| Crystal | Symmetry | System | Method | Remark | Electron effective mass [electron masses] |
|---|---|---|---|---|---|
| SnTi2MnO6 | R3 | +1.5% biaxial strain in the (0001) plane | PBEsol | doubtful: the k-points may have missed a band edge, or a crossing of bands | 2.93 |